DFT results

1. GdPd in Cmcm, (010)-oriented surface: RPBE adsorption energy of whole N2 in RPBE -0.19 eV
2. SrRu6P4 in P-6m2, (20-21) surface: RPBE adsorption energy of whole N2 in RPBE -0.66 eV
3. YCoC2 in Amm2, (100) surface: RPBE adsorption energy of whole N2 in RPBE -0.65 eV
4. GdRuSi in P4/nmm, (001)-oriented surface: RPBE adsorption energy of whole N2 in RPBE -0.26 eV
5. LaPdAl2 in Cmcm, (010) surface: RPBE adsorption energy of whole N2 in RPBE -1.03 eV
6. Ca2Ir2Sm in C2/m, (001)-oriented surface: RPBE adsorption energy of whole N2 in RPBE -0.84 eV